First-principles data

Within rSCAN, trigonal B2NP (space group P3m1) is found to have a calculated maximum bandgap in the neighbourhood of the Fermi energy of 0.690 eV and a calculated ε(lowest unoccupied) − ε(highest occupied) of 0.690 eV.